Simulation summary

DFT (PBE) gives SnSiGe2O8 (space group Pmmm, No. 47) a hole effective mass (harmonic mean over directions) of 1.636 m0 and an energy relative to the composition-weighted average of SnSi3O8 and SnGe3O8 in their Pmmm forms of 35.57 meV per atom.

GLLB-SC predicts that In2AlGaP3As (space group Amm2, No. 38) has a hole effective mass (harmonic mean over directions) of 0.233 m0.

PBE+D3(BJ) gives PbSiN2 (space group P3m1, No. 156) a hole effective mass (harmonic mean over directions) of 0.439 m0.

DFT-LDA gives MgZnSi2O6 (space group R3, No. 146) (remark: doubtful) a hole effective mass (harmonic mean over directions) of 2.788 m0.

r2SCAN meta-GGA gives a 2D form of ZnPbCl6 a hole effective mass (harmonic mean over directions) of 3.797 m0.

r²SCAN+rVV10 gives SnGeS2Se2 (space group Pm) (remark: doubtful) a hole effective mass (harmonic mean over directions) of 0.568 m0.

DFT (PBE) gives YSc2In2N5 (space group I4mm, No. 107) a hole effective mass (harmonic mean over directions) of 0.342 m0, a G_VRH of 106.4 GPa, an E_VRH of 264.0 GPa, an elastic constant C11 of 335.9 GPa and an elastic constant C12 of 64.95 GPa.

r²SCAN+rVV10 gives a 2D form of SnBiSbTe4 (space group C2/m, No. 12) (1 layer) a hole effective mass (harmonic mean over directions) of 0.175 m0.

DFT (PBE) predicts that InBi2GaO6 (space group R3, No. 146) has a hole effective mass (harmonic mean over directions) of 2.946 m0 and an energy relative to the composition-weighted average of In3GaO6 and Bi3GaO6 in their R3 forms of -34.51 meV per atom.

revPBE+D3(BJ) predicts that a sheet of InTeI (space group P21/c) (2 layers) has a hole effective mass (harmonic mean over directions) of 1.009 m0.

r2SCAN meta-GGA gives YInSc8Ga2N12 (space group C2/m) a hole effective mass (harmonic mean over directions) of 0.403 m0.

r2SCAN meta-GGA predicts that a 2D form of BP (space group P63/mmc, No. 194) (3 layers) has a hole effective mass (harmonic mean over directions) of 0.187 m0.

rev-vdW-DF2 predicts that ScBiO2Se (space group Cmcm, No. 63) has a hole effective mass (harmonic mean over directions) of 0.476 m0.

rev-vdW-DF2 predicts that a 2D form of In4Te2SeS (space group Cm, No. 8) (1 layer) has a hole effective mass (harmonic mean over directions) of 0.213 m0.

rev-vdW-DF2 gives a 2D form of matlockite-type BiOI (2 layers) a hole effective mass (harmonic mean over directions) of 0.507 m0.

SCAN gives a sheet of Ga2TeSe (space group P63mc) (1 layer) a hole effective mass (harmonic mean over directions) of 0.195 m0.

GLLB-SC gives Bi3SbS6 (space group Cm, No. 8) a hole effective mass (harmonic mean over directions) of 0.873 m0.

DFT (PBEsol) gives Al4P3N (space group P-43m) a hole effective mass (harmonic mean over directions) of 0.398 m0, a G_VRH of 54.90 GPa, an E_VRH of 140.1 GPa, a largest normal-mode wavenumber at the simulation cell's Brillouin-zone center of 517.2 1/cm, an energy relative to the composition-weighted average of AlN and AlP in their F-43m forms of 168.6 meV per atom and a ν (Hill average) of 0.276.

DFT-LDA predicts that In3Al2GaSe6 (space group Cm) has a hole effective mass (harmonic mean over directions) of 0.291 m0.

PBE+D3 gives Sn4S6TeSe (space group Cm) a hole effective mass (harmonic mean over directions) of 0.748 m0.

optB88-vdW predicts that Hf3SSe5 (space group R3, No. 146) has a hole effective mass (harmonic mean over directions) of 0.338 m0.

DFT (PBEsol) gives MgCdIn4O8 (space group F-43m, No. 216) (remark: doubtful) a hole effective mass (harmonic mean over directions) of 7.644 m0.

r²SCAN+D3(BJ) predicts that W2MoS3Se3 (space group Cm, No. 8) has a hole effective mass (harmonic mean over directions) of 0.767 m0.

vdW-DF-cx gives Sc2InGa2N5 (space group Cm, No. 8) a hole effective mass (harmonic mean over directions) of 0.492 m0.

r2SCAN meta-GGA predicts that In2Al2GaAs4Sb (space group Cm) has a hole effective mass (harmonic mean over directions) of 0.142 m0 and an energy relative to the composition-weighted average of In2Ga3As4Sb and In2Al3As4Sb in their Cm forms of 8.990 meV per atom.

DFT (PBEsol) predicts that Cd2MgZnTe4 (space group P-42m, No. 111) has a hole effective mass (harmonic mean over directions) of 0.217 m0 and an energy relative to the composition-weighted average of CdZnTe2 and CdMgTe2 in their P-4m2 forms of 3.298 meV per atom.

r²SCAN+D3(BJ) gives As4S4TeSe (space group Imm2) (remark: doubtful) a hole effective mass (harmonic mean over directions) of 2.377 m0.

PBE+D3(BJ) predicts that Zn3CdCl6Br2 (space group P3m1, No. 156) has a hole effective mass (harmonic mean over directions) of 0.899 m0, a G_VRH of 10.15 GPa, an E_VRH of 26.48 GPa, an elastic constant C11 of 62.27 GPa, an elastic constant C12 of 29.72 GPa and an elastic constant C13 of 8.30 GPa.

DFT (PBE) predicts that KNa2Cl3 (space group Immm, No. 71) has a hole effective mass (harmonic mean over directions) of 1.489 m0.

PBE+D3(BJ) gives Ta2Se5 (space group Pmmn, No. 59) a hole effective mass (harmonic mean over directions) of 0.824 m0.

vdW-DF2 predicts that a sheet of WMoSe3Te (space group C2/m) (1 layer) has a hole effective mass (harmonic mean over directions) of 0.654 m0.

DFT (PBEsol) gives In2VPO8 (space group Amm2, No. 38) (remark: doubtful) a hole effective mass (harmonic mean over directions) of 1.683 m0.